isolated system of one neutral sulfur atom and one neutral antimony atom, most stable electronic state found, plus sign indicates excess positive charge on the Sb side by scalar-relativistic r2SCAN -> electric dipole moment at an internuclear distance of 0.6 Å -1.52 D, electric dipole moment at an internuclear distance of 0.7 Å 0.92 D, electric dipole moment at an internuclear distance of 0.8 Å 1.34 D, electric dipole moment at an internuclear distance of 0.9 Å 0.94 D, electric dipole moment at an internuclear distance of 1 Å 0.37 D, electric dipole moment at an internuclear distance of 1.1 Å -0.14 D
gaseous CF3CHO by PBE0-D3(BJ) -> molecular dipole 1.70 D, HOMO eigenvalue -8.77 eV, calculated ΔE_HOMO-LUMO 6.59 eV, ZPE 87.8 kJ mol⁻¹, standard molar entropy at 298 K 314 J/(mol K)
gaseous CBr3 by PBE0-D3(BJ) -> magnitude of the dipole moment 0.19 D, HOMO energy, E_HOMO -6.39 eV, calculated E_gap (HOMO-LUMO) 3.74 eV, zero-point vibrational energy 14.8 kJ mol⁻¹, standard molar entropy at 298 K 337 J/(mol K), harmonic wavenumber of the strongest infrared band 793 cm⁻¹
gaseous [Sr(OiPr)2]2 by PBE0-D3(BJ) -> magnitude of the dipole moment 9.67 D, HOMO energy, E_HOMO -5.51 eV, calculated E_gap (HOMO-LUMO) 4.17 eV, zero-point vibrational energy 1017.8 kJ mol⁻¹, standard molar entropy at 298 K 766 J/(mol K), harmonic wavenumber of the strongest infrared band 1192 cm⁻¹
gaseous PdCp(allyl) by PBE0-D3(BJ) -> magnitude of the dipole moment 1.22 D, HOMO energy, E_HOMO -5.47 eV, calculated E_gap (HOMO-LUMO) 4.35 eV, zero-point vibrational energy 405.0 kJ mol⁻¹, standard molar entropy at 298 K 392 J/(mol K), harmonic wavenumber of the strongest infrared band 784 cm⁻¹
gaseous CH3CH(CH3)CHC(CH3)CH3 by PBE0-D3(BJ) -> molecular dipole 0.37 D, HOMO eigenvalue -6.64 eV, calculated ΔE_HOMO-LUMO 6.46 eV, ZPE 506.0 kJ mol⁻¹, standard molar entropy at 298 K 386 J/(mol K)
gaseous Rh(C5Me5)(cod), name: (1,5-cyclooctadiene)(pentamethylcyclopentadienyl)rhodium by ωB97M-V without VV10//ωB97X-D3(BJ) -> net dipole moment 1.20 D
gaseous Al(CH3CH(CH3)O)(CH3)(NH2) by ωB97X-D3(BJ) -> net dipole moment 1.42 D
gaseous Al(C4H14BN2)2H (C4H14BN2 has SMILES CN(C)[BH2-]N(C)C), from the crystal with space group Pnn2, 2 formula units per primitive cell, an ordered model of a disordered crystal by rev-vdW-DF2 -> permanent electric dipole moment (μ) 2.82 D, harmonic wavenumber of the lowest-frequency vibrational mode 49 cm⁻¹, average Al–N bond length 2.039 Å
isolated system of one neutral aluminum atom and one neutral krypton atom, most stable electronic state found, plus sign indicates excess positive charge on the Kr side by scalar-relativistic r2SCAN -> electric dipole moment at an internuclear distance of 3 Å 1.26 D, electric dipole moment at an internuclear distance of 3.25 Å 0.82 D
isolated system of one neutral barium atom and one neutral hafnium atom, most stable electronic state found, plus sign indicates excess positive charge on the Hf side by scalar-relativistic r2SCAN -> electric dipole moment at an internuclear distance of 0.4 Å 0.19 D, electric dipole moment at an internuclear distance of 0.45 Å 5.30 D, electric dipole moment at an internuclear distance of 0.5 Å 1.91 D, electric dipole moment at an internuclear distance of 0.6 Å -2.82 D, electric dipole moment at an internuclear distance of 0.7 Å -5.10 D, electric dipole moment at an internuclear distance of 0.8 Å -6.27 D
gaseous Ta(tBu-amd)2(NtBu)F, from the crystal with space group P21/c, 4 formula units per primitive cell, an ordered model of a disordered crystal by rev-vdW-DF2 -> permanent electric dipole moment (μ) 2.86 D, average Ta–F bond length 1.934 Å, average Ta–N bond length 2.150 Å
gaseous WCl5(OH2) by PBE0-D3(BJ) -> magnitude of the dipole moment 3.71 D, HOMO energy, E_HOMO -6.74 eV, calculated E_gap (HOMO-LUMO) 2.38 eV, zero-point vibrational energy 83.8 kJ mol⁻¹, standard molar entropy at 298 K 474 J/(mol K), harmonic wavenumber of the strongest infrared band 563 cm⁻¹
gaseous CoI(CO)3, name: tricarbonyliodocobalt by ωB97M-V without VV10//ωB97X-D3(BJ) (remark: a ground state's spin is unsure) -> net dipole moment 4.43 D
gaseous RhH2Cl3 by ωB97X-D3(BJ) (remark: a species has a lower, rearranged form) -> net dipole moment 2.30 D
gaseous InMe2, name: dimethylindium by ωB97M-V without VV10//ωB97X-D3(BJ) -> net dipole moment 0.15 D
gaseous SeMe(NH2) by PBE0-D3(BJ) -> magnitude of the dipole moment 0.45 D, HOMO energy, E_HOMO -6.19 eV, calculated E_gap (HOMO-LUMO) 5.75 eV, zero-point vibrational energy 167.1 kJ mol⁻¹, standard molar entropy at 298 K 301 J/(mol K), harmonic wavenumber of the strongest infrared band 818 cm⁻¹
isolated system of one neutral hydrogen atom and one neutral yttrium atom, most stable electronic state found, plus sign indicates excess positive charge on the Y side by scalar-relativistic r2SCAN -> electric dipole moment at an internuclear distance of 1.2 Å 0.92 D, electric dipole moment at an internuclear distance of 1.3 Å 0.87 D, electric dipole moment at an internuclear distance of 1.4 Å 0.88 D, electric dipole moment at an internuclear distance of 1.5 Å 0.95 D
gaseous YC12H42N3Si6, the monomer of Y2(C4H14NSi2)6 (C4H14NSi2 has SMILES C[SiH](C)[N-][SiH](C)C), from the crystal with space group P-1, 2 formula units per primitive cell by rev-vdW-DF2 -> permanent electric dipole moment (μ) 2.62 D, harmonic wavenumber of the lowest-frequency vibrational mode 19 cm⁻¹
gaseous Co(MeCp)(chd), chd: 1,3-cyclohexadiene by PBE0-D3(BJ) -> magnitude of the dipole moment 0.63 D, HOMO energy, E_HOMO -5.61 eV, calculated E_gap (HOMO-LUMO) 5.34 eV, zero-point vibrational energy 625.0 kJ mol⁻¹, standard molar entropy at 298 K 444 J/(mol K), harmonic wavenumber of the strongest infrared band 3023 cm⁻¹
gaseous Zr(NMe2)3(OSiH3) by PBE0-D3(BJ) -> magnitude of the dipole moment 1.76 D, HOMO energy, E_HOMO -6.11 eV, calculated E_gap (HOMO-LUMO) 5.73 eV, zero-point vibrational energy 715.2 kJ mol⁻¹, standard molar entropy at 298 K 617 J/(mol K), harmonic wavenumber of the strongest infrared band 970 cm⁻¹
gaseous CuH(vtms), vtms: vinyltrimethylsilane, SiC5H12 by ωB97X-D3(BJ) -> net dipole moment 4.70 D
isolated system of one neutral arsenic atom and one neutral bismuth atom, most stable electronic state found, plus sign indicates excess positive charge on the Bi side by scalar-relativistic r2SCAN -> electric dipole moment at an internuclear distance of 0.8 Å -1.37 D, electric dipole moment at an internuclear distance of 0.9 Å -0.73 D, electric dipole moment at an internuclear distance of 1 Å -0.26 D, electric dipole moment at an internuclear distance of 1.1 Å 0.04 D, electric dipole moment at an internuclear distance of 1.2 Å 0.20 D, electric dipole moment at an internuclear distance of 1.3 Å 0.29 D
gaseous Pt(acnac)2, acnac: 4-methylamino-3-penten-2-onato by PBE0-D3(BJ) -> magnitude of the dipole moment 0.14 D, HOMO energy, E_HOMO -5.19 eV, calculated E_gap (HOMO-LUMO) 4.39 eV, zero-point vibrational energy 814.2 kJ mol⁻¹, standard molar entropy at 298 K 598 J/(mol K), harmonic wavenumber of the strongest infrared band 1585 cm⁻¹
gaseous TiBr(OMe)3 by PBE0-D3(BJ) -> magnitude of the dipole moment 4.06 D, HOMO energy, E_HOMO -7.65 eV, calculated E_gap (HOMO-LUMO) 6.36 eV, zero-point vibrational energy 331.6 kJ mol⁻¹, standard molar entropy at 298 K 491 J/(mol K), harmonic wavenumber of the strongest infrared band 1192 cm⁻¹
gaseous Mo(CO)4(NMe3), name: tetracarbonyl(trimethylamine)molybdenum by ωB97M-V without VV10//ωB97X-D3(BJ) -> net dipole moment 7.97 D
gaseous RuH(NH2)Cl2(CO)2 by ωB97X-D3(BJ) -> net dipole moment 5.66 D
isolated system of one neutral potassium atom and one neutral chromium atom, most stable electronic state found, plus sign indicates excess positive charge on the Cr side by scalar-relativistic r2SCAN -> electric dipole moment at an internuclear distance of 1.1 Å 1.06 D, electric dipole moment at an internuclear distance of 1.2 Å 0.81 D, electric dipole moment at an internuclear distance of 1.3 Å 0.18 D, electric dipole moment at an internuclear distance of 1.4 Å -0.60 D, electric dipole moment at an internuclear distance of 1.5 Å -4.97 D, electric dipole moment at an internuclear distance of 1.6 Å -5.17 D
gaseous SiH(NsBu2), name: (di-sec-butylamido)hydridosilicon by ωB97M-V without VV10//ωB97X-D3(BJ) -> net dipole moment 2.22 D
gaseous [SnF2]2 by PBE0-D3(BJ) -> magnitude of the dipole moment 0.03 D, HOMO energy, E_HOMO -8.23 eV, calculated E_gap (HOMO-LUMO) 6.13 eV, zero-point vibrational energy 20.4 kJ mol⁻¹, standard molar entropy at 298 K 395 J/(mol K), harmonic wavenumber of the strongest infrared band 392 cm⁻¹
gaseous W(BCl2O)Cl5 by ωB97X-D3(BJ) -> net dipole moment 0.66 D
gaseous [InH2Et]2 by PBE0-D3(BJ) -> magnitude of the dipole moment 0.00 D, HOMO energy, E_HOMO -7.15 eV, calculated E_gap (HOMO-LUMO) 6.29 eV, zero-point vibrational energy 407.3 kJ mol⁻¹, standard molar entropy at 298 K 458 J/(mol K), harmonic wavenumber of the strongest infrared band 1169 cm⁻¹